r2SCAN-D4//ωB97X-D3(BJ) gives the gas-phase oxidative addition of NH3 to RhH(PF3)3 to form RhH2(NH2)(PF3)3 (remark: the same calculation in ωB97M-V missed its lab check on transition metals' reaction enthalpies; a species has a lower, rearranged form; a species is a high-lying triplet, not what would really form) a reaction enthalpy at 298 K of 229.8 kJ/mol. HISS gives interstitial O in monoclinic ZrO2 (P21/c) (net spin 1 μB at charge -1 and 0 μB at charge -2) (remark: one charge is never the lowest (negative U); this method missed its lab check) a transition level above valence band (-1/-2) of 2.59 eV and a transition level below conduction band (-1/-2) of 3.54 eV. CCSD(T)//ωB97X-D3(BJ) gives the gas-phase dissociative electron attachment e⁻ + InMe3(SMe2) → InMe3⁻ + Me2S (remark: not checked against measurements) a thermochemical threshold energy at 0 K of 0.30 eV. r2SCAN+rVV10//rev-vdW-DF2 predicts that surface decomposition of C2H5* to C2H4* + H* on the Al termination of NiAl(100) (remark: the same calculation in rev-vdW-DF2 missed its lab check) has an activation barrier from the adsorbed reactant of 1.05 eV. r2SCAN + transition-state theory predicts that H interstitial in amorphous In-W-O (In:W = 5:1) (sample average) (remark: a learned potential made the glass; the activation energy is too high, to judge by measurements on In-Ga-Zn oxides) has a log10 of the defect's diffusivity in cm²/s (charge +1, at 100 °C) of -18.5, a log10 of the defect's diffusivity in cm²/s (charge +1, at 200 °C) of -14.9, a log10 of the defect's diffusivity in cm²/s (charge +1, at 300 °C) of -12.5 and a log10 of the defect's diffusivity in cm²/s (charge +1, at 400 °C) of -10.9. r²SCAN predicts that nitrogen at an interstitial site in α-Al2O3 (No. 167) (total magnetic moment 0 μB for q = +3 and 1 μB for q = +2) (remark: the same atoms are lower as another defect; a lower electronic state was found; the carrier changes its orbital on the way; such barriers missed their lab check, and real ones can be far lower) has a classical capture barrier from the configuration-coordinate curves (hole capture at charge +2) of 0.42 eV. ωB97M-V/SMD//B3LYP-D4 predicts that the intermediate in the aqueous oxidation of the Si-C bond of Si(OH)2F-CH2SiH3 (a cluster model of SiC or SiCO) by HO2⁻ (3 further explicit waters, etchant at 1 mol/L, multistep oxidation; at this point: adduct) has a Si-C Wiberg bond order (bond to the leaving group) of 0.72, an intrinsic atomic orbital charge on the central Si of 1.81 e and an intrinsic atomic orbital charge on the leaving C of -1.12 e. HSE06-D3(BJ)//r2SCAN+rVV10 with a ωB97M-V cluster correction gives the reaction Si-O-H* + Zr(NMe2)4 → Si-O-Zr(NMe2)3* + HNMe2 (next cycle's ligand exchange; following O-H* + SiCl4 → O-SiCl3* + HCl and then O-SiCl3* + H2O → O-SiCl2(OH)* + HCl and then O-SiCl2(OH)* + H2O → O-SiCl(OH)2* + HCl and then O-SiCl(OH)2* + H2O → O-Si(OH)3* + HCl; the grafted Si is bonded to one O of the surface) on α-cristobalite SiO2(101) surface with 4.9 single silanol groups/nm² (simulation cell of area 1.63 nm²) (remark: not checked against measurements) an adsorption energy before reaction (negative if bound) of -1.54 eV, a reaction energy (from the separated reactants to the separated products) of -1.48 eV, a reaction energy (from the separated reactants to the adsorbed products, before desorption) of -2.21 eV and a desorption energy of the gaseous product of 0.73 eV. HISS predicts that C_i near the Al2O3/4H-SiC(0001) interface (3.6 Å into the 4H-SiC from interface 2, the C face, (000-1), of 4H-SiC against Al2O3, bonded to 1 C + 3 Si at charge +2, bonded to 1 C + 3 Si at charge -2, Fermi level at the VBM of 4H-SiC, against graphite) (remark: one site in one model; includes a wider rearrangement of the stack; not converged with the cell's size; not checked against measurements) has a formation energy (charge +1) of 2.76 eV and a formation energy (charge -2) of 8.90 eV. rev-vdW-DF2 gives an ordered monolayer of the amine C4H11N (R-NH2 → RNH2*, R = butyl) on bare θ-TaN(0001), ending in Ta (3.84 molecules/nm², 2 per cell) a number of gauche bonds in the tails of 0 per cell, a mean number of bonds to the surface of 1 per molecule and a mean bond length from the molecule's N to the surface's Ta of 2.34 Å. rev-vdW-DF2 predicts that Al(Me-amd)(C2H5) adsorbed on Al/Cu-terminated η2-CuAl(001) (axes b < c < a) (Me-amd: N,N'-dimethylacetamidinate) has a net Bader charge on the adsorbate of -0.99 e, a work function change on adsorption (one adsorbate per 1.23 nm²) of -0.49 eV and a highest harmonic wavenumber of the adsorbate of 3008 cm-1. LAK on r2SCAN geometries gives Cd-doped 3C-SiC (F-43m) with 3.12% of the Si sites substituted (1.5×10²¹ cm⁻³) (neutral dopants on a regular lattice, r2SCAN cell of the dopant-free crystal, SOC off) (remark: not checked against measurements) a magnetic moment per dopant of 2 μB, a magnetic moment on Cd of 0.20 μB and a magnetic moment on Cd's neighbors of 0.69 μB.